DFT results

DFT (PBEsol) run on ScOBr (scandium oxybromide), two-dimensional (2D) nanosheet finished: electron affinity = 4.0 eV
HISS run on InBiTe2 (indium bismuth telluride) in #160, (11-20) surface, 13.1 Å thin film finished: electron affinity = 3.8 eV
DFT-LDA run on NaAlSe2 (sodium aluminum selenide) in #140, (100) surface, 15.1 Å thin film finished: electron affinity = 4.1 eV
HISS run on Hf5S6Se4 in C2/m, sheet, 2 layers finished: electron affinity = 4.9 eV
PBEsol+D3(BJ) run on MgBe2P2 in P-3m1, (11-20) surface, 12.7 Å film finished: electron affinity = 3.9 eV
HSE06 hybrid DFT run on H2InO5P(100) surface in #2, 10.4 Å thin film finished: electron affinity = 4.3 eV
rVV10 run on ZrSHBr in R3m, sheet, 2 layers (remark: doubtful) finished: electron affinity = 6.2 eV
r2SCAN+D3(BJ)-ATM run on Al3As2InSb2(11-20) surface in #160, 4.3 Å thin film finished: electron affinity = 3.6 eV
r2SCAN meta-GGA run on Ge6Se5Te(010) surface in #8, 17.8 Å thin film finished: electron affinity = 4.2 eV
HISS+SOC run on MgTe (magnesium telluride) in #59, (010) surface, 14.0 Å thin film finished: electron affinity = 3.0 eV
HSE06 hybrid DFT run on BaAl2S4 (barium thioaluminate) in #97, (100) surface, 11.5 Å thin film finished: electron affinity = 2.4 eV
HSEsol+SOC run on CsRbOsO4 (cesium rubidium osmium oxide) in #82, (100) surface, 13.2 Å thin film finished: electron affinity = 2.6 eV
r2SCAN meta-GGA run on Cd3Zn2S5 (cadmium zinc sulfide) in #5, (100) surface, 17.9 Å thin film finished: electron affinity = 4.9 eV
HSE06 hybrid DFT run on K2CuCoH6 (potassium copper cobalt hydride) in #164, (11-20) surface, 8.3 Å thin film finished: electron affinity = 1.9 eV
HISS run on AgCl (silver chloride) in #160, (11-20) surface, 8.4 Å thin film finished: electron affinity = 4.3 eV; vs experimental value: AgCl (Fm-3m): electron affinity 3 eV
optB86b-vdW run on CdBr2 (cadmium bromide) in #166, two-dimensional (2D) nanosheet, layer count 2 finished: electron affinity = 4.3 eV
HSEsol run on Ag2SnSe3 (silver tin selenide) in #36, (010) surface, 7.3 Å thin film finished: electron affinity = 4.4 eV
MS2 run on CaAg2S2 (calcium silver sulfide) in #164, (11-20) surface, 10.3 Å thin film finished: electron affinity = 3.7 eV
r2SCAN+rVV10 run on Y2BiSbO8 in Cmmm, (010) surface, 7.2 Å film finished: electron affinity = 6.3 eV
DFT (PBEsol) run on As3B2In2Sb(010) surface in #8, 7.4 Å thin film finished: electron affinity = 4.4 eV
HISS+SOC run on SeTe2 in #186, two-dimensional (2D) nanosheet, layer count 2 (remark: doubtful) finished: electron affinity = 5.7 eV
SCAN+rVV10 run on AlAsInSb(110) surface in #31, 7.5 Å thin film finished: electron affinity = 3.8 eV
HSE06 hybrid DFT run on Bi2Ge2O7(110) surface in #12, 11.3 Å thin film finished: electron affinity = 3.4 eV
r2SCAN+rVV10 run on Ta2SnO6 (tantalum tin oxide) in #12, (110) surface, 10.6 Å thin film finished: electron affinity = 4.3 eV
PBEsol+D3(BJ) run on AsGaIn2P2(100) surface in #119, 8.2 Å thin film finished: electron affinity = 4.0 eV
AM05 run on LaTiO3 (lanthanum titanium trioxide) in #12, (001) surface, 11.7 Å thin film finished: electron affinity = 1.3 eV
HSE06 hybrid DFT run on As4BGa2In(11-20) surface in #160, 5.9 Å thin film finished: electron affinity = 4.3 eV
HSE06 hybrid DFT run on In5N3P2(11-20) surface in #160, 3.7 Å thin film finished: electron affinity = 3.7 eV
DFT-LDA run on INbO2 in #62, two-dimensional (2D) nanosheet, 1 monolayer finished: electron affinity = 5.0 eV
SG4 run on LaO2 (lanthanum oxide) in #71, (100) surface, 11.1 Å thin film finished: electron affinity = 1.8 eV
HSE06 hybrid DFT run on GaAl4AsSb4 in Imm2, (010) surface, 10.7 Å film finished: electron affinity = 4.0 eV
HSE06 hybrid DFT run on Cs2KCrBr6 (cesium potassium chromium bromide) in #225, (110) surface, 15.7 Å thin film finished: electron affinity = 3.8 eV